Crystal & Case & Method & Remark & q$_{IAO}$(Al) in the ground state [e] \\
\hline
Al$_2$O$_3$/Al$_{0.25}$Ga$_{0.75}$N(0001) stack & Al atom (bonded to 4 O at 1.74 to 1.79 Å; 2.2 Å from the defect's centre; 4.8 Å into the amorphous Al2O3 from the interface at the Ga face (0001) of Al0.25Ga0.75N) at an O vacancy (charge +2; 3.9 Å into the amorphous Al2O3 from the interface at the N face (000-1) of Al0.25Ga0.75N) in a stack & HSE06 hybrid DFT & one small model of the interface; the glass has partly ordered; includes a wider rearrangement of the stack; atoms move off their sites & 1.32 \\